Calculated properties

When the ligand transfer F* + BBr3 → Br* + BFBr2, which hands Br to a top Si atom (originally bonded to 3 O and 1 F) on (101) surface of α-cristobalite SiO₂ with 4.9 F/nm² (1.63 nm² cell) is calculated with r²SCAN+rVV10, the bond distance of the new Br–Si bond in the final state is 2.17 Å.